Computed values

We ran HSE06 on r2SCAN geometries on a Ga atom (bonded to 4 O; 1.94 Å from the defect) at an O vacancy (charge 0; the missing O was bonded to 3 Ga; nearest metals Ga at 1.6 Å, Ga at 1.6 Å, Ga at 1.9 Å, Ga at 3.4 Å and Ga at 3.5 Å) in amorphous Ga2O3 (remark: such values missed their lab check; a learned potential made the glass) and found that its quadrupole interaction constant C_Q of the ⁷¹Ga nucleus is -23.0 MHz. When a Ga atom (with a share of the trapped electrons; neighbours O at 1.84, 1.91 and 1.92 Å; nearest metal In at 2.84 Å; 1.83 Å from the defect) at an O vacancy (charge 0; the missing O was bonded to 2 In, 1 Ga and 1 Zn; nearest metals Ga at 1.8 Å, In at 2.1 Å, In at 2.1 Å, Zn at 2.5 Å and Ga at 3.5 Å) in amorphous 5:1:3 indium-gallium-zinc oxide is calculated with HSE06 on r2SCAN geometries (remark: such values missed their lab check; a learned potential made the glass), the quadrupole interaction constant C_Q of the ⁷¹Ga nucleus is -18.8 MHz and the EFG tensor asymmetry is 0.58. When a Ga atom (neighbours O at 1.81, 1.82 and 1.86 Å; H at 1.61 Å; nearest metal Zn at 2.98 Å; 1.61 Å from the defect) at an O vacancy holding one H (charge +1; as H on metal; the missing O was bonded to 2 Ga and 1 Zn; nearest metals Ga at 1.7 Å, Zn at 1.8 Å, Ga at 2.1 Å, Zn at 3.6 Å and In at 3.6 Å) in a-InGaZnO$_4$ (cooling rate 3 K/ps) is calculated with LAK on r2SCAN geometries (remark: such values missed their lab check; a learned potential made the glass; includes a lasting rearrangement of the glass), the quadrupole interaction constant C_Q of the ⁷¹Ga nucleus is -10.0 MHz and the EFG tensor asymmetry is 0.75. When a Ga atom (bonded to 4 O; 2.67 Å from the defect) at an O vacancy holding two H (charge 0; as two H on metals; the missing O was bonded to 2 Ga and 1 Zn; nearest metals Ga at 1.9 Å, Ga at 2.0 Å, Zn at 2.2 Å, Ga at 3.1 Å and Ga at 3.2 Å) in amorphous In-Ga-Zn oxide (In:Ga:Zn = 1:3:2) is calculated with LAK on r2SCAN geometries (remark: such values missed their lab check; a learned potential made the glass), the quadrupole interaction constant C_Q of the ⁷¹Ga nucleus is 17.3 MHz. When a Ga atom (bonded to 5 O; to 6 O without the defect; 3.89 Å from the defect) at an O vacancy (charge 0; the missing O was bonded to 2 In and 2 Ga; nearest metals In at 2.0 Å, In at 2.0 Å, Ga at 2.1 Å, Ga at 2.5 Å and Ga at 3.1 Å) in amorphous ternary oxide containing indium and gallium in a mole ratio of 1 to 5 is calculated with HSE06 on r2SCAN geometries (remark: such values missed their lab check; a learned potential made the glass), the quadrupole interaction constant C_Q of the ⁷¹Ga nucleus is 11.1 MHz. We ran DFT (r2SCAN) on a Ga atom (bonded to 4 O; 3.94 Å from the defect) at an O vacancy holding one H (charge -1; as H on metal; the missing O was bonded to 4 Zn; nearest metals Zn at 1.4 Å, Zn at 1.6 Å, Zn at 1.8 Å, Zn at 2.2 Å and Zn at 3.6 Å) in amorphous Ga-Zn oxide (Ga:Zn = 1:5) (remark: such values missed their lab check; a learned potential made the glass; metals trap two of the electrons, and in HSE06 such forms are almost never as stable as charge +1) and found that its quadrupole interaction constant C_Q of the ⁷¹Ga nucleus is 24.7 MHz and its EFG tensor asymmetry is 0.51. When a Ga atom (bonded to 4 O at 1.84 to 1.89 Å) in amorphous 1:4:1 indium-gallium-zinc oxide (defect-free, quenched sample 1) is calculated with DFT (r2SCAN) (remark: such values missed their lab check; a learned potential made the glass), the quadrupole interaction constant C_Q of the ⁷¹Ga nucleus is -7.4 MHz and the EFG tensor asymmetry is 0.38. When a Ga atom (bonded to 4 O; 3.71 Å from the defect) at an O vacancy (charge 0; the missing O was bonded to 3 In and 1 Ga; nearest metals Ga at 1.4 Å, In at 1.8 Å, In at 2.3 Å, In at 2.9 Å and Ga at 3.7 Å) in amorphous 3:2:1 indium-gallium-zinc oxide is calculated with DFT (r2SCAN) (remark: such values missed their lab check; a learned potential made the glass; the structure isn't a minimum in HSE06), the quadrupole interaction constant C_Q of the ⁷¹Ga nucleus is -21.3 MHz and the EFG tensor asymmetry is 0.52. When a Ga atom (bonded to 5 O at 1.86 to 2.13 Å) (the lower in coupling of 2 such) in amorphous 2:2:1 indium-gallium-zinc oxide (defect-free, quenched sample 5) is calculated with DFT (r2SCAN) (remark: such values missed their lab check; a learned potential made the glass), the quadrupole interaction constant C_Q of the ⁷¹Ga nucleus is -10.4 MHz and the EFG tensor asymmetry is 0.15. When a Ga atom (bonded to 4 O; 3.77 Å from the defect) at an O vacancy holding one H (charge -1; as H on metal; the missing O was bonded to 3 In and 1 Zn; nearest metals Ga at 1.6 Å, In at 1.7 Å, In at 2.4 Å, Zn at 3.0 Å and In at 3.6 Å) in amorphous 2:1:1 indium-gallium-zinc oxide is calculated with DFT (r2SCAN) (remark: such values missed their lab check; a learned potential made the glass; metals trap two of the electrons, and in HSE06 such forms are almost never as stable as charge +1), the quadrupole interaction constant C_Q of the ⁷¹Ga nucleus is 19.0 MHz and the EFG tensor asymmetry is 0.70. We ran DFT (r2SCAN) on a Ga atom (bonded to 6 O at 1.91 to 2.10 Å) in amorphous 1:3:6 indium-gallium-zinc oxide (defect-free, quenched sample 3) (remark: such values missed their lab check; a learned potential made the glass) and found that its quadrupole interaction constant C_Q of the ⁷¹Ga nucleus is 6.7 MHz and its EFG tensor asymmetry is 0.75. We ran DFT (r2SCAN) on a Ga atom (bonded to 5 O at 1.84 to 2.07 Å) in amorphous 2:1:3 indium-gallium-zinc oxide (defect-free, quenched sample 1) (remark: such values missed their lab check; a learned potential made the glass) and found that its quadrupole interaction constant C_Q of the ⁷¹Ga nucleus is -13.9 MHz and its EFG tensor asymmetry is 0.38. When a Ga atom (bonded to 4 O; 2.93 Å from the defect) at an O vacancy (charge +2; the missing O was bonded to 2 Ga and 1 Zn; nearest metals Zn at 1.9 Å, Ga at 2.2 Å, Zn at 2.5 Å, Zn at 2.6 Å and Ga at 2.9 Å) in amorphous 1:1:2 indium-gallium-zinc oxide is calculated with DFT (r2SCAN) (remark: such values missed their lab check; a learned potential made the glass; includes a lasting rearrangement of the glass), the quadrupole interaction constant C_Q of the ⁷¹Ga nucleus is -11.2 MHz and the EFG tensor asymmetry is 0.47. We ran DFT (r2SCAN) on a Ga atom (bonded to 4 O; 2.88 Å from the defect) at an O vacancy holding one H (charge -1; as H on metal; the missing O was bonded to 1 In and 2 Ga; nearest metals In at 1.5 Å, Ga at 1.7 Å, Ga at 2.7 Å, Ga at 3.5 Å and In at 3.7 Å) in amorphous In-Ga oxide (In:Ga = 1:1) (remark: such values missed their lab check; a learned potential made the glass; metals trap two of the electrons, and in HSE06 such forms are almost never as stable as charge +1) and found that its quadrupole interaction constant C_Q of the ⁷¹Ga nucleus is 31.3 MHz and its EFG tensor asymmetry is 0.26. We ran LAK on r2SCAN geometries on a Ga atom (bonded to 4 O; 2.72 Å from the defect) at interstitial H (charge +1; as a hydroxyl; nearest metals Ga at 2.6 Å, In at 2.6 Å, Ga at 2.7 Å, In at 2.8 Å and In at 3.0 Å) in amorphous 2:3:1 indium-gallium-zinc oxide (remark: such values missed their lab check; a learned potential made the glass) and found that its quadrupole interaction constant C_Q of the ⁷¹Ga nucleus is 15.8 MHz. When a Ga atom (bonded to 4 O at 1.80 to 1.94 Å) in amorphous In-Ga-Zn oxide (In:Ga:Zn = 3:1:1) (defect-free, quenched sample 3) is calculated with r2SCAN with semicore states (remark: such values missed their lab check; a learned potential made the glass), the quadrupole interaction constant C_Q of the ⁷¹Ga nucleus is 21.4 MHz. When a Ga atom (bonded to 5 O; 3.30 Å from the defect) at an O vacancy holding two H (charge 0; as two H on metals; the missing O was bonded to 2 Ga and 2 Zn; nearest metals Zn at 1.8 Å, Ga at 2.0 Å, Ga at 2.1 Å, Zn at 2.3 Å and Ga at 3.3 Å) in amorphous ternary oxide containing gallium and zinc in a mole ratio of 5 to 1 is calculated with DFT (r2SCAN) (remark: such values missed their lab check; a learned potential made the glass), the quadrupole interaction constant C_Q of the ⁷¹Ga nucleus is 14.0 MHz and the EFG tensor asymmetry is 0.80. When a Ga atom (with a share of the trapped electrons; neighbours O at 1.85, 1.85 and 1.87 Å; nearest metal In at 2.57 Å; 2.69 Å from the defect) at interstitial H (charge -1; as a hydroxyl; nearest metals Zn at 2.4 Å, Zn at 2.6 Å, Ga at 2.7 Å, In at 2.8 Å and In at 2.8 Å) in amorphous 4:2:3 indium-gallium-zinc oxide is calculated with DFT (r2SCAN) (remark: such values missed their lab check; a learned potential made the glass; metals trap two of the electrons, and in HSE06 such forms are almost never as stable as charge +1; the sign means little, as η is near 1), the quadrupole interaction constant C_Q of the ⁷¹Ga nucleus is 7.2 MHz and the EFG tensor asymmetry is 0.69. We ran DFT (r2SCAN) on a Ga atom (bonded to 4 O; 2.96 Å from the defect) at interstitial H (charge -1; as H on metal; nearest metals Ga at 1.6 Å, Ga at 2.2 Å, Ga at 3.0 Å, Zn at 3.1 Å and Zn at 3.3 Å) in amorphous ternary oxide containing gallium and zinc in a mole ratio of 1 to 1 (remark: such values missed their lab check; a learned potential made the glass; usually not the lowest form at this charge) and found that its quadrupole interaction constant C_Q of the ⁷¹Ga nucleus is 23.8 MHz and its EFG tensor asymmetry is 0.51. When a Ga atom (bonded to 3 O and 1 H; to 4 O without the defect; 1.91 Å from the defect) at an O vacancy holding two H (charge +2; as one H on metal and a hydroxyl; the missing O was bonded to 2 Ga and 1 Zn; nearest metals Ga at 1.8 Å, Zn at 1.9 Å, Ga at 2.0 Å, Ga at 3.2 Å and Ga at 3.4 Å) in amorphous 1:1:4 indium-gallium-zinc oxide is calculated with HSE06 on r2SCAN geometries (remark: such values missed their lab check; a learned potential made the glass), the quadrupole interaction constant C_Q of the ⁷¹Ga nucleus is 41.5 MHz. We ran HSE06 on r2SCAN geometries on a Ga atom (bonded to 4 O; to 5 O without the defect; 2.18 Å from the defect) at an O vacancy holding one H (charge +1; as H on metal; the missing O was bonded to 3 In and 1 Ga; nearest metals In at 2.1 Å, Ga at 2.2 Å, In at 2.3 Å, In at 2.7 Å and Zn at 3.0 Å) in amorphous 4:1:1 indium-gallium-zinc oxide (remark: such values missed their lab check; a learned potential made the glass) and found that its quadrupole interaction constant C_Q of the ⁷¹Ga nucleus is 34.3 MHz. When a Ga atom (bonded to 4 O; 3.94 Å from the defect) at an O vacancy holding one H (charge +1; as H on metal; the missing O was bonded to 3 Ga; nearest metals Ga at 1.8 Å, Ga at 2.0 Å, Ga at 2.3 Å, Ga at 3.3 Å and Zn at 3.4 Å) in amorphous ternary oxide containing gallium and zinc in a mole ratio of 2 to 1 is calculated with LAK on r2SCAN geometries (remark: such values missed their lab check; a learned potential made the glass), the quadrupole interaction constant C_Q of the ⁷¹Ga nucleus is 11.7 MHz. We ran HSE06 on r2SCAN geometries on a Ga atom (bonded to 4 O; 3.29 Å from the defect) at interstitial H (charge +1; as a hydroxyl; nearest metals Ga at 2.4 Å, In at 2.6 Å, In at 2.7 Å, In at 2.9 Å and In at 3.0 Å) in amorphous 1:2:1 indium-gallium-zinc oxide (remark: such values missed their lab check; a learned potential made the glass) and found that its quadrupole interaction constant C_Q of the ⁷¹Ga nucleus is 20.7 MHz. We ran HSE06 on r2SCAN geometries on a Ga atom (bonded to 4 O and 1 H; to 4 O without the defect; 2.15 Å from the defect) at interstitial H (charge -1; as H on metal; nearest metals In at 1.8 Å, Ga at 2.1 Å, Ga at 3.1 Å, Ga at 3.4 Å and Ga at 3.7 Å) in amorphous ternary oxide containing indium and gallium in a mole ratio of 1 to 2 (remark: such values missed their lab check; a learned potential made the glass; usually not the lowest form at this charge) and found that its quadrupole interaction constant C_Q of the ⁷¹Ga nucleus is 18.4 MHz.